- reaction MoOCl4(g) + 4/3 Al(CH3)3(g) → Mo(s) + 4/3 AlCl3(g) + CO(g) + 3/2 H2(g) + 3 CH3(g): ωB97M-V with measured sublimation enthalpies (remark: this method missed its lab check) reaction enthalpy at 298 K 1.49 eV
- reaction RuOF4(g) + 2 NH3(g) → Ru(s) + N2(g) + H2O(g) + 4 HF(g): CCSD(T) with measured sublimation enthalpies reaction enthalpy at 298 K -5.52 eV